Calculated properties

HfZn3 (space group Cmcm) / r2SCAN / real part of the dielectric function at 633 nm -0.47 / imaginary part of the dielectric function at 633 nm 21
TlIO3 (space group #160) / r2SCAN / elastic shear modulus 14.6 GPa / modulus of elasticity 37.2 GPa / Poisson's ratio 0.27 / ρ_calc 6.79 g/cm³ / inverse volume compressibility 25.9 GPa / universal anisotropy factor AU 0.48; vs expt.: density 6.8 g/cm³ (trigonal)